Calculations on the (100) surface of RuFeSi in Cmcm (5.7 Å film) with LDA (remark: doubtful: it includes the strain energy of another functional's geometry) yield a surface energy σ of 2.9 J/m². Calculations on the (100) surface of Hg5S3Se2 in #5 (film 9.5 angstroms in thickness) with r²SCAN (remark: doubtful: it includes the strain energy of another functional's geometry) yield a surface energy σ of 0.3 J/m². Calculations on the (100) surface of Nb2PdSi2 in #127 (film 12.8 angstroms in thickness) with HSE06 (remark: doubtful: it includes the strain energy of another functional's geometry) yield a surface energy σ of 2.5 J/m². With LDA, we obtain for the (110) surface of Zr4Co in Ibam (10.9 Å film) (remark: doubtful: it includes the strain energy of another functional's geometry) a surface energy σ of 1.5 J/m². Calculations on the (100) surface of GaMoO4F in P4/nmm (16.9 Å film) with SCAN+rVV10 (remark: doubtful: it includes the strain energy of another functional's geometry) yield a surface energy σ of 0.6 J/m². Calculations on the (010) surface of LuO2 in #12 (film 7.1 angstroms in thickness) with LDA (remark: doubtful: it includes the strain energy of another functional's geometry) yield a surface energy σ of 1.7 J/m². With PBEsol, we obtain for the (110) surface of LuAlSi in #63 (film 14.7 angstroms in thickness) a surface energy σ of 1.7 J/m². With HSE06, we obtain for the (100) surface of Ca4BiTe2I in #139 (film 9.5 angstroms in thickness) a surface energy σ of 0.3 J/m².